Calculated properties

With a mean-field microkinetic model on RPBE//rev-vdW-DF2 (worse than guessing on published processes), we obtain for thermal Mo ALD on Mo(321) with [MoO2(acac)2] as precursor and Al(CH3)3 as co-reactant (doses: 10 Pa for 2 s then 100 Pa for 10 s, with 5 s purges, acac: acetylacetonate) (remark: this model missed its lab check; every site acts as a step edge in the model; the precursor already loosens a ligand as it lands; the model has no sink for the precursor's carbon, so any that stays limits growth; saturation is unsure, as dense layers rebuild the surface; no growth of Mo, with solid C favoured; that may be false, as this functional puts deposition too far uphill) a net per-cycle Mo growth at 100 °C of 0.00 atoms/nm², a net per-cycle Mo growth at 200 °C of 0.00 atoms/nm² and a net per-cycle Mo growth at 300 °C of 0.00 atoms/nm².
Calculations on the Mo((CH3)3CN)2(N(CH3)2)2/SiH2I2 thermal ALD process for MoSi2 on the Si-terminated (112) surface of tetragonal MoSi2 (doses: 10 Pa for 2 s then 100 Pa for 10 s, with 5 s purges) with a mean-field microkinetic model on optB88-vdW//rev-vdW-DF2 (worse than guessing on published processes) (remark: this model missed its lab check; growth from the precursor alone may be false; the model has no sink for the precursor's carbon, so any that stays limits growth; some by-products' volatility is assumed; saturation is unsure, as dense layers rebuild the surface; no growth of MoSi2, with solid Si3N4 favoured; that may be false, as this functional puts deposition too far uphill) yield a net per-cycle Mo growth at 200 °C of 0.00 atoms/nm², a net per-cycle Si growth at 200 °C of 0.00 atoms/nm², a net per-cycle Mo growth at 400 °C of 0.00 atoms/nm² and a net per-cycle Si growth at 400 °C of 0.00 atoms/nm².